First-principles data

formula, space group, theory, cell volume per atom [Å^3/atom]
Pb3Te2Se, "Imm2, No. 44", r²SCAN+rVV10, 32.5
GaZr4Se8, "F-43m, No. 216", GGA-PBE, 25.1
Rb3TaSe4, I-43m, GGA-PBE, 37.8
FeBe3, "P3m1, No. 156", r²SCAN, 8.5